First-principles data

r²SCAN run on V3Cr2Sc3Co4O16 [P2] finished: shear elastic modulus = 70 GPa, elastic modulus = 186 GPa